| crystal | symmetry | functional | remark | E_f [eV/atom] |
|---|---|---|---|---|
| PtIr2PdGe2Si2 | #6 | PW91 | - | -0.48 |
| InGaAlAs3 | P3m1 | GGA-PBE | doubtful: it includes the strain energy of another functional's geometry | -0.31 |